DFT results

Compound  Case  Theory  Maximum Cl-Sc-N angle [degrees]
gaseous ScCl3(NHMe2)⁻  doublet, anion of: trichloro(dimethylamine)scandium  ωB97X-D3(BJ)  136